First-principles data

Within B2GP-PLYP-D3(BJ)//ωB97X-D3(BJ), the Cd⁺ + Cl + 2e⁻ channel of gas-phase CdCl electron ionization (remark: not checked against measurements) is found to have a thermodynamic threshold (T = 0 K) of 10.69 eV.
Within ωB97M-V//ωB97X-D3(BJ), the gas-phase dissociative electron attachment e⁻ + IrCp(thf) → Ir(thf) + Cp⁻ (thf: tetrahydrofuran) (remark: not checked against measurements; includes a large, rough spin-orbit shift; a ground state's spin is unsure) is found to have a thermodynamic threshold (T = 0 K) of 1.76 eV.
Within r2SCAN-D4//ωB97X-D3(BJ), the electron-attachment-induced cleavage of vapor-phase CHF₃ into neutral CHF₂ and the atomic fluorine anion (remark: not checked against measurements) is found to have a thermodynamic threshold (T = 0 K) of 1.99 eV.
the electron-attachment-induced cleavage of vapor-phase CHF₂Br into neutral CHFBr and the atomic fluorine anion was studied in ωB97M-V//ωB97X-D3(BJ) (remark: not checked against measurements), where its thermodynamic threshold (T = 0 K) equals 1.73 eV.
Within ωB97M-V//ωB97X-D3(BJ), the fragmentation of gaseous NiPr₂ into CH₃CHNCH(CH₃)₂ and CH₃⁻ upon electron capture (parent molecule: diisopropylaminyl radical) (remark: not checked against measurements) is found to have a thermodynamic threshold (T = 0 K) of 0.74 eV.
Within CCSD(T)//ωB97X-D3(BJ), the gas-phase dissociative electron attachment e⁻ + aniline → C6H6N (SMILES [NH]c1ccccc1) + H⁻ (remark: not checked against measurements) is found to have a thermodynamic threshold (T = 0 K) of 3.16 eV.
Within r2SCAN-D4//ωB97X-D3(BJ), the gas-phase dissociative ionization e⁻ + MoO2(acac) → MoO2 + acac⁺ (rearranged) + 2 e⁻ (acac: acetylacetonato) (remark: not checked against measurements) is found to have a thermodynamic threshold (T = 0 K) of 13.58 eV.
the gas-phase ion-pair formation e⁻ + IrCp(OH2) → Ir(OH2)⁺ + Cp⁻ + e⁻ was studied in ωB97M-V//ωB97X-D3(BJ) (remark: not checked against measurements; includes a large, rough spin-orbit shift; a ground state's spin is unsure), where its thermodynamic threshold (T = 0 K) equals 8.74 eV.
Within ωB97M-V//ωB97X-D3(BJ), the gas-phase dissociative electron attachment e⁻ + MoPhCl5 → MoPhCl4 + Cl⁻ (remark: not checked against measurements) is found to have a thermodynamic threshold (T = 0 K) of -2.65 eV.
the gas-phase dissociative electron attachment e⁻ + Mg(thd)2 → Mg(thd) + thd⁻ (thd: 2,2,6,6-tetramethyl-3,5-heptanedionato) was studied in r2SCAN-D4//ωB97X-D3(BJ) (remark: not checked against measurements), where its thermodynamic threshold (T = 0 K) equals 2.59 eV.
the gas-phase dissociative electron attachment e⁻ + AlCl(NMe2)2 → Al(NMe2)2 + Cl⁻ was studied in ωB97M-V//ωB97X-D3(BJ) (remark: not checked against measurements), where its thermodynamic threshold (T = 0 K) equals 1.78 eV.
Within B2GP-PLYP-D3(BJ)//ωB97X-D3(BJ), the gas-phase dissociative ionization e⁻ + GaF2Br → GaFBr + F⁺ + 2 e⁻ (remark: not checked against measurements) is found to have a thermodynamic threshold (T = 0 K) of 22.50 eV.
the electron-attachment-induced cleavage of vapor-phase SnCl₂(NH₂)₂ into neutral SnCl(NH₂)₂ and the atomic chlorine anion was studied in PBE0-D3(BJ)//ωB97X-D3(BJ) (remark: not checked against measurements), where its thermodynamic threshold (T = 0 K) equals 0.18 eV.
the gas-phase dissociative ionization e⁻ + APTES → Si(OEt)3⁺ + NH2CH2CH2CH2 + 2 e⁻ (parent molecule: (3-aminopropyl)triethoxysilane) was studied in B2GP-PLYP-D3(BJ)//ωB97X-D3(BJ) (remark: not checked against measurements), where its thermodynamic threshold (T = 0 K) equals 9.68 eV.
dissociative electron ionisation of isolated GeF(OH)₂ (products: GeF(OH), OH⁺, 2 e⁻) was studied in r2SCAN-D4//ωB97X-D3(BJ) (remark: not checked against measurements), where its thermodynamic threshold (T = 0 K) equals 15.09 eV.
Within B2GP-PLYP-D3(BJ)//ωB97X-D3(BJ), the gas-phase dissociative ionization e⁻ + TaMeCl → TaMe⁺ + Cl + 2 e⁻ (remark: not checked against measurements; a ground state's spin is unsure) is found to have a thermodynamic threshold (T = 0 K) of 11.67 eV.